orthorhombic Ti2BN in #63 by DFT-PBEsol -> average volume per atom 10 A^3/atom